Simulation summary

MgAg<sub>2</sub>ZrSe<sub>4</sub> [I-4] ((001) in-plane biaxial strain of +2.4%) was studied in rMS-RPBEl, where its electron effective mass m* equals 0.71 m_0. Within ωB97X, Mg<sub>2</sub>CdZnS<sub>4</sub> [Cm] is found to have a computed minimum direct band gap of 7.877 eV. C<sub>12</sub>Cl<sub>8</sub>N<sub>4</sub>O<sub>2</sub> [C2/m] was studied in HISS, where its computed minimum direct band gap equals 2.311 eV. LaNb2Si2C [P4/mmm] was studied in vdW-DF2, where its mean atomic volume equals 18.8 Å3/atom. Within PBEsol, MnPb<sub>4</sub> [Fmmm] (remark: not the ground state; doubtful: the average over energy may be far from the value at the Fermi level itself, and can even change the other way) is found to have a density of electronic states g(E) within roughly 0.4 eV on either side of the Fermi level of 0.654 states/eV per atom. Within SevenNet-0 (machine-learned potential), a 2D sheet of Sn<sub>2</sub>SeTe (strained -1% along both in-plane axes) is found to have an E<sub>strained</sub> − E<sub>unstrained</sub> of 1.381 meV atom⁻¹ and a mean in-plane stress (σ<sub>xx</sub> + σ<sub>yy</sub>)/2 (negative in compression) of -0.454 N/m. Within LDA, CsBiTe<sub>2</sub> [R3m] (remark: without LO-TO splitting) is found to have a maximum zone-center phonon frequency (no LO-TO splitting) of 129 1/cm. Within PET-OMat-S (machine-learned potential), Mg<sub>4</sub>RhAu [Cmmm] (remark: without LO-TO splitting) is found to have a maximum zone-center phonon frequency (no LO-TO splitting) of 297 1/cm. Within PBEsol, SrPtCuGe2 [I-4m2] is found to have a density of electronic states g(E) within roughly 0.2 eV on either side of the Fermi level of 0.482 states/eV per atom. Within LDA, Ba<sub>2</sub>LuBiO<sub>6</sub> [C2/m] (remark: doubtful) is found to have an orientationally averaged effective hole mass (harmonic average) of 1.064 m_0. PbBi<sub>2</sub>HfO<sub>6</sub> [R3] (fixed CaBi<sub>2</sub>HfO<sub>6</sub> cell) was studied in MACE-MPA-0 (machine-learned potential), where its C44 equals 32.57 GPa and its Voigt-Reuss-Hill Poisson ratio ν<sub>VRH</sub> equals 0.406. KCN [R3m] (at a pressure of 10 GPa) was studied in HSE06, where its mean atomic volume equals 15.1 Å3/atom. Within LDA, Pb<sub>2</sub>Mg<sub>3</sub>S<sub>4</sub>Se [R3m] (remark: doubtful) is found to have an orientationally averaged effective hole mass (harmonic average) of 2.130 m_0. Within PBEsol, Cd3SnTe3S [Cm] (on the lattice of Pb3SnTe3S) is found to have an orientationally averaged effective hole mass (harmonic average) of 0.340 m_0. CsRbCaH4 [Cmcm] was studied in PET-OMat-S (machine-learned potential), where its mean atomic volume equals 22.7 Å3/atom. Within TASK, Cs<sub>2</sub>PbHgCl<sub>6</sub> [Fm-3m] ([111] axis strained uniaxially by -3.6%) (remark: doubtful) is found to have an electron effective mass m* of 0.30 m_0. Co<sub>5</sub>NiGe<sub>4</sub> [Pm] was studied in BEEF-vdW, where its total magnetic moment per atom equals 0.24 Bohr magnetons per atom. Sn3S4Te2 [P3m1] (+2% biaxial strain in the (0001) plane) was studied in r2SCAN+D3(BJ), where its density of electronic states g(E) within roughly 0.2 eV on either side of the Fermi level equals 0.173 states/eV per atom, its E<sub>strained</sub> − E<sub>unstrained</sub> equals 6.637 meV atom⁻¹ and its mean in-plane stress σ<sub>∥</sub> (positive = tensile) equals 2.057 GPa. Within BEEF-vdW, Sb4S3Se2Te [P3m1] (+0.75% uniaxial strain along [1-100]) is found to have a mean atomic volume of 29.3 Å3/atom. Within PBEsol, SrSn<sub>2</sub>NiF<sub>8</sub> [P2/m] is found to have a lowest optical-branch frequency at the BZ center (negative for an imaginary mode) of -144.4 1/cm. Y3FeIn5 [P-62m] was studied in PBEsol (remark: not the ground state), where its density of electronic states g(E) within roughly 0.2 eV on either side of the Fermi level equals 0.825 states/eV per atom, its degree of spin polarisation around E<sub>F</sub> equals -59.30 %, its G<sub>H</sub> equals 41.86 GPa, its isotropic Young's modulus in the Voigt–Reuss–Hill (VRH) scheme equals 105.8 GPa, its C11 equals 123.3 GPa and its C12 equals 43.12 GPa. Within vdW-DF-C09, Hf<sub>6</sub>RhGa<sub>2</sub> [P-62m] (fixed Hf<sub>6</sub>RhSn<sub>2</sub> cell) is found to have a density of electronic states g(E) within roughly 0.2 eV on either side of the Fermi level of 1.124 states/eV per atom. KHgF<sub>3</sub> [Pm-3m] was studied in HSE06, where its computed energy gap equals 2.28 eV. Within r2SCAN, PtAgRu<sub>6</sub> [P2/m] (remark: without LO-TO splitting) is found to have a maximum zone-center phonon frequency (no LO-TO splitting) of 244 1/cm. Within SevenNet-l3i5 (machine-learned potential), Hg<sub>2</sub>Zn<sub>3</sub>Te<sub>5</sub> [I-4m2] (+3% (001) biaxial strain, out-of-plane dimension fixed) is found to have an E<sub>strained</sub> − E<sub>unstrained</sub> of 14.32 meV atom⁻¹ and a mean in-plane stress σ<sub>∥</sub> (positive = tensile) of 2.221 GPa. Within PBEsol, Ti<sub>3</sub>Ag<sub>2</sub>Al [P4/mmm] is found to have an incompressibility of 126 GPa. Ca2SnO4 [Pbam] (-1.5% biaxial strain in the (001) plane) was studied in HSE06+BSE, where its 589 nm refractive index with excitonic contributions included equals 2.034. Mg3Zn3S4Se2 [P3m1] (-1% uniaxial strain along [1-100]) was studied in PBEsol, where its computed minimum direct band gap equals 1.882 eV. Within HISS, CaLaCu<sub>2</sub>Pb<sub>2</sub> [P-3m1] is found to have a mean atomic volume of 24.9 Å3/atom. BaTaSbO<sub>6</sub> [P312] was studied in HSE06, where its strong optical absorption onset E<sub>onset</sub> at 10 μm⁻¹ equals 5.569 eV, its R at 589 nm equals 9.374 %, its index of refraction at 589 nm equals 1.883, its extinction coefficient k at 589 nm equals 0.000, its index of refraction at 193 nm equals 2.219 and its extinction coefficient k at 193 nm equals 0.474. SiCl<sub>3</sub> [R-3] (at a pressure of 0.5 GPa) was studied in HSE06+BSE, where its median photon energy of the optical transitions equals 9.209 eV. Li<sub>2</sub>PbSnS<sub>2</sub>Se<sub>2</sub> [P2] (+1.5% (001) biaxial strain, out-of-plane dimension fixed) was studied in PET-OMat-S (machine-learned potential) (remark: doubtful), where its E<sub>strained</sub> − E<sub>unstrained</sub> equals 2.830 meV atom⁻¹ and its mean in-plane stress σ<sub>∥</sub> (positive = tensile) equals 0.783 GPa.